DFT results

We ran HSE06 on lead substituting for scandium (Pb_Sc) (next to 5 Bi and 1 Sb) in Sc4SbBi3 (P2/c) (with 12.5% lead) and found that its electronic density of states near the Fermi level (within about 0.4 eV) is 0.226 states/eV per atom.
When Pt8PdAl2 (C2/m) is calculated with PBEsol, the electronic density of states near the Fermi level (within about 0.4 eV) is 0.726 states/eV per atom, the Hill shear modulus is 76.05 GPa, the Hill Young's modulus E_H is 206.9 GPa, the isotropic Poisson ratio (VRH) is 0.360, the speed of sound (longitudinal, polycrystalline) is 4.435 km s⁻¹ and the S-wave velocity of the polycrystalline material is 2.074 km s⁻¹.
We ran optPBE-vdW on ScHf2Rh4Zn (R-3m) and found that its electronic density of states near the Fermi level (within about 0.4 eV) is 0.579 states/eV per atom.
We ran HSE06 on manganese substituting for nickel (Mn_Ni) in PdCo2NiGe2 (P3m1) (1 of 6 replaced) and found that its electronic density of states near the Fermi level (within about 0.4 eV) is 0.238 states/eV per atom, its near-E_F spin polarization is -15.36 % and its largest atomic spin magnetic moment is 3.587 Bohr magnetons.
When Sc8As3Te4S (R-3m) is calculated with vdW-DF3-opt2, the electronic density of states near the Fermi level (within about 0.4 eV) is 0.498 states/eV per atom.
We ran HSE06 on a neutral germanium vacancy (V_Ge) in Fe6BGe2 (P-62m) (supercell of 27 atoms) and found that its electronic density of states near the Fermi level (within about 0.4 eV) is 0.315 states/eV per atom, its near-E_F spin polarization is -51.83 %, its net spin magnetic moment per cell is 46.03 Bohr magnetons and its largest atomic spin magnetic moment is 2.956 Bohr magnetons.
When phosphorus substituting for sulfur (P_S) (site 1 of 4) in Nb2MoVS8 (Imm2) (1 of 16 replaced) is calculated with LDA, the electronic density of states near the Fermi level (within about 0.4 eV) is 0.625 states/eV per atom.
We ran r2SCAN on NbVW (Imma) and found that its electronic density of states near the Fermi level (within about 0.4 eV) is 0.503 states/eV per atom.
We ran r2SCAN on B substituting for C in CaC6 (P63/mmc) (8.33% B) and found that its electronic density of states near the Fermi level (within about 0.4 eV) is 0.197 states/eV per atom.
When Ca substituting for Sr (5-fold site) in Sr5InGa5 (P-6m2) (1 in 15) is calculated with r2SCAN, the electronic density of states near the Fermi level (within about 0.4 eV) is 0.505 states/eV per atom.
We ran TM on the neutral platinum self-interstitial (Pt_i) in ScPt5Si (P4/mmm) (supercell of 28 atoms) and found that its electronic density of states near the Fermi level (within about 0.4 eV) is 0.415 states/eV per atom.
We ran BEEF-vdW on NiPt3Cu12 (Im-3m) and found that its electronic density of states near the Fermi level (within about 0.4 eV) is 0.523 states/eV per atom.